With DFT (r2SCAN), we obtain for Li(i) in beta-Ga2O3 (defect charge of +1) a dNN(Li–Ga) of 2.31 Å, a bond-stretching force constant k between Li and its nearest Ga neighbor of 4.6 eV/Å², a Li–Ga distance to the 2nd nearest Ga atom of 2.38 Å and a Li–Ga stretching force constant for the 2nd nearest Ga atom of 4.0 eV/Å².